DFT results

crystal & space group & system & theory & remark & energy measured from that of the C2/m ordering with an unlike-pair fraction of 46% [meV atom⁻¹] \\
\hline
Sc3InN4 & C2/c & - & DFT-PBEsol & - & -8.419 \\
Hf4CN3 & C2/m & ordering with C2/m symmetry, 38% of pairs unlike & AM05 & doubtful: it includes the strain energy of another functional's geometry & 7.165 \\